With rev-vdW-DF2, we obtain for MoBr₃* on Mo(111) (remark: some starts fell apart, so it may be short-lived) a ΔZPE of adsorption of 0.02 eV, a q_ads (Bader) of -1.33 e, a ΔWF on adsorption, 1.2 nm² per adsorbate of 0.00 eV and a wavenumber of the stiffest harmonic adsorbate mode of 224 cm-1.
With rev-vdW-DF2, we obtain for Ru(C6H6)(chd) adsorbed on Ru(10-15) (chd: 1,3-cyclohexadiene) (remark: some starts fell apart, so it may be short-lived) a ΔZPE of adsorption of -0.19 eV, a q_ads (Bader) of -0.60 e, a ΔWF on adsorption, 1.69 nm² per adsorbate of -0.88 eV and a wavenumber of the stiffest harmonic adsorbate mode of 3074 cm-1.
Calculations on NH₃ adsorbed on the Co/Si-terminated CoSi₂(110) surface with rev-vdW-DF2 yield a ΔZPE of adsorption of 0.11 eV, a q_ads (Bader) of 0.12 e, a ΔWF on adsorption, 1.21 nm² per adsorbate of -0.76 eV and a wavenumber of the stiffest harmonic adsorbate mode of 3444 cm-1.
Calculations on atomic I adsorbed on Si-terminated C49-TiSi2(021) (axes a < c < b) with rev-vdW-DF2 yield a ΔZPE of adsorption of 0.02 eV, a q_ads (Bader) of -0.43 e, a ΔWF on adsorption, 1.36 nm² per adsorbate of -0.16 eV and a wavenumber of the stiffest harmonic adsorbate mode of 128 cm-1.
Calculations on BH₂OC(CH₃)(CHC(CH₃)(O))(ads) on Rh(111) with rev-vdW-DF2 (remark: some starts fell apart, so it may be short-lived) yield a ΔZPE of adsorption of -0.2 eV, a q_ads (Bader) of -0.50 e, a ΔWF on adsorption, 1.01 nm² per adsorbate of -0.75 eV and a wavenumber of the stiffest harmonic adsorbate mode of 3040 cm-1.
With rev-vdW-DF2, we obtain for atomic Cl adsorbed on Sc/Si-terminated ScSi(010) (axes c < a < b) (remark: the program warned about an electronic state) a ΔZPE of adsorption of 0.02 eV, a q_ads (Bader) of -0.77 e, a ΔWF on adsorption, 1.16 nm² per adsorbate of 0.47 eV and a wavenumber of the stiffest harmonic adsorbate mode of 205 cm-1.
Calculations on Mo(PF₃)₆ adsorbed on Si-terminated t-MoSi₂(112) with rev-vdW-DF2 yield a ΔZPE of adsorption of 0.02 eV, a q_ads (Bader) of -0.11 e, a ΔWF on adsorption, 1.65 nm² per adsorbate of 0.00 eV and a wavenumber of the stiffest harmonic adsorbate mode of 910 cm-1.
Calculations on NiAl(110) slab with Al/Ni termination carrying adsorbed Al(N(CH₃)₂)Cl₂ with rev-vdW-DF2 yield a ΔZPE of adsorption of 0.03 eV, a q_ads (Bader) of -0.29 e, a ΔWF on adsorption, 0.94 nm² per adsorbate of -0.01 eV and a wavenumber of the stiffest harmonic adsorbate mode of 2999 cm-1.
With rev-vdW-DF2, we obtain for NH₃* on Ir(111) a ΔZPE of adsorption of 0.12 eV, a q_ads (Bader) of 0.22 e, a ΔWF on adsorption, 1.03 nm² per adsorbate of -1.02 eV and a wavenumber of the stiffest harmonic adsorbate mode of 3427 cm-1.
With rev-vdW-DF2, we obtain for Hacac adsorbed on Al-terminated θ-CuAl2(001) (Hacac: acetylacetone (enol)) a ΔZPE of adsorption of 0.01 eV, a q_ads (Bader) of -1.64 e, a ΔWF on adsorption, 1.46 nm² per adsorbate of -0.31 eV and a wavenumber of the stiffest harmonic adsorbate mode of 3072 cm-1.
With rev-vdW-DF2, we obtain for Br atom adsorbed on the Al-terminated Al₃Ti(110) surface a ΔZPE of adsorption of 0.02 eV, a q_ads (Bader) of -0.81 e, a ΔWF on adsorption, 1.4 nm² per adsorbate of 0.15 eV and a wavenumber of the stiffest harmonic adsorbate mode of 140 cm-1.
With rev-vdW-DF2, we obtain for CH3CH2CH3 adsorbed on Si-terminated ZrSi2(021) (axes c < a < b) a ΔZPE of adsorption of 0 eV, a q_ads (Bader) of -0.04 e, a ΔWF on adsorption, 0.92 nm² per adsorbate of -0.25 eV and a wavenumber of the stiffest harmonic adsorbate mode of 2996 cm-1.
With rev-vdW-DF2, we obtain for CH₃Cl adsorbed on the Al/Rh-terminated RhAl(110) surface a ΔZPE of adsorption of 0.02 eV, a q_ads (Bader) of 0.02 e, a ΔWF on adsorption, 1.01 nm² per adsorbate of -0.74 eV and a wavenumber of the stiffest harmonic adsorbate mode of 3084 cm-1.
Calculations on H₂ adsorbed on the Ni/Si-terminated NiSi(111) surface with rev-vdW-DF2 yield a ΔZPE of adsorption of 0.03 eV, a q_ads (Bader) of -0.01 e, a ΔWF on adsorption, 1.16 nm² per adsorbate of -0.01 eV and a wavenumber of the stiffest harmonic adsorbate mode of 4264 cm-1.
With rev-vdW-DF2, we obtain for SiH4 adsorbed on Ni(111) (remark: some starts fell apart, so it may be short-lived) a ΔZPE of adsorption of -0.09 eV, a q_ads (Bader) of 0.19 e, a ΔWF on adsorption, 0.85 nm² per adsorbate of -0.47 eV and a wavenumber of the stiffest harmonic adsorbate mode of 2167 cm-1.
With rev-vdW-DF2, we obtain for Al(CH₃)F₂* on W(110) (remark: some starts fell apart, so it may be short-lived) a ΔZPE of adsorption of 0.01 eV, a q_ads (Bader) of -0.19 e, a ΔWF on adsorption, 1.14 nm² per adsorbate of -0.06 eV and a wavenumber of the stiffest harmonic adsorbate mode of 3027 cm-1.
Calculations on IrCl(CO)₃ adsorbed on the Al/Ir-terminated IrAl(110) surface with rev-vdW-DF2 (remark: some starts fell apart, so it may be short-lived) yield a ΔZPE of adsorption of -0.01 eV, a q_ads (Bader) of -1.52 e, a ΔWF on adsorption, 1.02 nm² per adsorbate of 0.42 eV and a wavenumber of the stiffest harmonic adsorbate mode of 2020 cm-1.
Calculations on SiCl₃N(CH₃)₂/Mo₅Si₃(110) (Si-terminated) with rev-vdW-DF2 yield a ΔZPE of adsorption of 0.02 eV, a q_ads (Bader) of -0.02 e, a ΔWF on adsorption, 1.01 nm² per adsorbate of -0.25 eV and a wavenumber of the stiffest harmonic adsorbate mode of 3031 cm-1.
With rev-vdW-DF2, we obtain for CH3CHCH2 adsorbed on Ru/Si-terminated CsCl-type RuSi(110) a ΔZPE of adsorption of 0.05 eV, a q_ads (Bader) of -0.08 e, a ΔWF on adsorption, 0.97 nm² per adsorbate of -0.62 eV and a wavenumber of the stiffest harmonic adsorbate mode of 3093 cm-1.
Calculations on HCl adsorbed on the Al/Co-terminated CoAl(110) surface with rev-vdW-DF2 yield a ΔZPE of adsorption of 0.01 eV, a q_ads (Bader) of -0.12 e, a ΔWF on adsorption, 0.91 nm² per adsorbate of 0.46 eV and a wavenumber of the stiffest harmonic adsorbate mode of 2284 cm-1.